Simulation summary

formula  case  functional  formation energy E_f of the defect with charge 0 for a Fermi level at the top of the valence band [eV]  formation energy E_f of the defect with charge -1 for a Fermi level at the top of the valence band [eV]
kiddcreekite (Cu6SnWS8)  nitrogen-for-sulfur substitution (NS), site 16e at 0.88 0.88 0.88, in the growth that favours it most  r²SCAN with HSE06 band edges  2.80  3.03